Calculations on an O atom (neighbours Ga at 1.81 Å (which has 4 O), Zn at 1.94 Å (4 O), Zn at 2.01 Å (3 O), Zn at 2.46 Å (5 O); 2.49 Å from the defect) at interstitial H (charge -1; as H on metal; nearest metals Zn at 1.7 Å, Zn at 1.8 Å, Ga at 3.0 Å, Ga at 3.0 Å and Zn at 3.2 Å) in amorphous InGaZnO$_4$ (a-InGaZnO$_4$) with DFT-r2SCAN (remark: such values missed their lab check; a learned potential made the glass; usually not the lowest form at this charge; the sign means little, as η is near 1) yield a ¹⁷O quadrupolar coupling constant C_Q of 3.21 MHz and an asymmetry parameter η of the electric field gradient tensor of 0.88.